Calculations on Sb substituting for Sn in VCo2Sn (space group Fm-3m) (1 in 8) with PBEsol yield a substitution energy E_sub of 0.29 eV.
With r2SCAN, we obtain for the (010) facet of zirconium tantalum carbide ZrTa2C3 (space group Pmmn) (4.6 Å thick film) a D(E) averaged from about 0.2 eV below to about 0.2 eV above EF of 0.318 states/eV per atom.
With SevenNet-l3i5 (machine-learned potential), we obtain for the (001) facet of NaCl-type tin antimonide (9.1 Å thick film) a surface formation energy of 0.27 J m-2.
With PW91, we obtain for rutile TiO2 (space group P42/mnm) a computed band gap Eg of 1.79 eV. When it is measured, the band gap is 3.1 eV (rutile, nominal reported gap).
With PBEsol, we obtain for LiNbO3-type ZnSnO3 (space group R3c) an average volume per atom of 11.3 A^3/atom.
Calculations on the (11-20) facet of Ga3PAsSb (space group P3m1) (8.1 Å thick film) with PET-OMAD-S (machine-learned potential) yield a surface formation energy of 0.56 J m-2.
Calculations on N at the O position (NO) (next to 1 Pd) in strontium palladium oxide Sr2PdO3 (space group Immm) (1-in-15 replacement) with r2SCAN yield a total spin moment per cell of 1 μ_B and a max. atomic spin moment ms of 0.478 μ_B.
With PBEsol, we obtain for CsCl-type MgLi a θD^el of 443.8 K.
With PBE, we obtain for the (001) facet of gold (space group Im-3m) (11.6 Å thick film) a D(E) averaged from about 0.2 eV below to about 0.2 eV above EF of 0.289 states/eV per atom.
Calculations on the (110) facet of aluminum arsenide (6.1 Å thick film) with LDA yield an ionization energy of 5.56 eV. When AlAs (F-43m) is measured, the ionisation energy is 6 eV.
With PBE, we obtain for the barium titanium tin oxide Ba2TiSnO6 (space group Fm-3m) an average volume per atom of 13.8 A^3/atom.
Calculations on the (100) surface of HfGeO4 (space group Cmmm) (6.5 Å film) with LDA yield an electron affinity χ of 6.56 eV.
With HSE06@PBE, we obtain for a two-dimensional structure of SnSSe (space group C2/m) (1L) an ionization energy of 6.61 eV.
With r2SCAN, we obtain for a (010)-oriented film of iron nickel boride FeNiB2 (thickness: approx. 7 Å, indexing: ordered cell, substitution: Co for outermost Fe) a net spin moment of 0.33 μB per atom.
With PBEsol, we obtain for Cd substituting for Co in CoTe2 (space group Pnnm) (1 in 8) a substitution energy E_sub of 1.24 eV.
With PBE+D3(BJ), we obtain for Ga2In2P3As (space group Cmm2) a computed width of the largest electronic gap close to EF of 0.596 eV and a computed gap between the highest occupied and lowest unoccupied levels of 0.596 eV.
With PBE, we obtain for the (100) facet of strontium hafnium zirconium oxide Sr2HfZrO6 (space group I4/m) (5.8 Å thick film) an electron affinity χ of 1.72 eV.
Calculations on a two-dimensional structure of tantalum molybdenum selenide TaMoSe4 (space group Cm) (4-layer stack) with LDA yield a workfunction of 5.72 eV.
With PBE+D3(BJ), we obtain for Sb8Te3Se2S7 (space group Pm) a mean bond length at the Se site for 2-fold coordination of 2.733 Å and a mean bond length at the Te site for 2-fold coordination of 2.933 Å.
With PBEsol, we obtain for a neutral Cr vacancy (VCr) in chromium molybdenum nitride CrMoN2 (space group P63/mmc) (supercell of 32 atoms) a D(E) averaged from about 0.4 eV below to about 0.4 eV above EF of 0.524 states/eV per atom, a degree of spin polarisation around EF of 3.36 %, a total spin moment per cell of 3.411 μ_B and a max. atomic spin moment ms of 0.830 μ_B.
With LDA, we obtain for a two-dimensional structure of ZrSSe (space group P3m1) (4-layer stack) a computed lowest direct bandgap of 1.023 eV.
Calculations on a neutral Te vacancy (next to 3 Mo) in MoTaTe4 (space group P-6m2) (24-atom cell) with PBEsol (remark: doubtful: the cells may differ in a second way, such as a distortion that only some of them made, so their differences needn't come from the stated change) yield a D(E) averaged from about 0.4 eV below to about 0.4 eV above EF of 0.570 states/eV per atom.
Calculations on the (100) facet of lithium phosphide LiP5 (space group Pna21) (15.8 Å thick film) with PBE (remark: doubtful: the cells may differ in a second way, such as a distortion that only some of them made, so their differences needn't come from the stated change) yield an electron affinity χ of 3.80 eV.
With LAK, we obtain for the (11-20) facet of bismuth antimonide (space group R3m) (9.0 Å thick film) (remark: doubtful: it includes the strain energy of another functional's geometry) a surface formation energy of 0.25 J m-2.